Simulation summary

We ran RPBE on Al-site Zn (Zn_Al) in ordered AlSb₀.₇₅As₀.₂₅ in P4̄3m, cubic (site fraction 1/16) (remark: doubtful: it includes the strain energy of another functional's geometry) and found that its substitutional energy is 0.7 eV.